{"compound": "Ni6Sn4InBi", "space_group": "Amm2", "method": "TM", "remark": "doubtful: it includes the strain energy of another functional's geometry", "mixing energy relative to Ni3Sn2In and Ni3Sn2Bi in the Cmcm structure [meV per atom]": -3.177}